Calculated properties

* reaction Mo((CH3)3CN)2(N(CH3)2)2* → Mo((CH3)3CN)2(CH3NCH2)(N(CH3)2)* + H* on Mo(110) precovered with 11.4 Si per nm², 1.75 nm² cell: harmonic transition-state theory on optB88-vdW//rev-vdW-DF2 (remark: the same calculation in rev-vdW-DF2 missed its lab check on clean surfaces' barriers; the barrier may be too high, as the path starts above the reactants' lowest state; may be too fast, as any rise to the separated fragments isn't counted) base-10 logarithm of the reactive sticking coefficient at 300 °C 0.0
* reaction N2H4* → 2 NH2* on Ru(0001) precovered with 1.3 PhEt per nm², 1.59 nm² cell, PhEt: ethylbenzene: harmonic transition-state theory on rev-vdW-DF2 (remark: this method missed its lab check on clean surfaces' barriers; any barrier to entering the layer is left out) log10 of the unblocked reaction probability per gas-surface encounter at 300 °C (no blocking by the layer) 0.0